Simulation summary

Sc2O3 (scandium(III) oxide), diffusion of interstitial Fe, bixbyite, q=+3, unpaired electrons: 5; HSE (remark: this method missed its lab check); 3D migration barrier: 1.60 eV